DFT results

formula, space group, system, method, remark, result
Sc2HfO5(10-1) surface, C2/c, -, r²SCAN, -, surface energy 1.3 J/m2
GdPaZr6O16, P1, -, r²SCAN, -, density 6.67 g/cm³; energy above competing phases 44 meV/atom; cohesive energy 7.50 eV/atom
In23NbSb8S48, Pm, -, HSEsol, -, computed band gap with spin-orbit coupling 0.83 eV; density 4.75 g/cm³; energy above competing phases 53 meV/atom
La2Pa(001) surface, I4/mmm, -, r2SCAN+rVV10, -, work function 3.4 eV
K12(AsO5)(AsO4)3, P1, -, r2SCAN+rVV10, -, bulk modulus 33 GPa
Rb2Hf3Te7(10-12) surface, P63/m, -, r2SCAN+rVV10, perhaps lowered by a distortion, surface energy 0.4 J/m2
Pd6In2B, Fm-3m, "(111) surface, slab: large", the study of adsorption in BEEF-vdW (on RPBE's structures), -, spread of the adsorption energy of H over BEEF-vdW's ensemble 0.10 eV; spread of the adsorption energy of CO over BEEF-vdW's ensemble 0.18 eV; spread of the adsorption energy of H less that of CO over BEEF-vdW's ensemble 0.12 eV
Tl4TiS4, P-1, -, r2SCAN+rVV10, -, volume 28 Å³/atom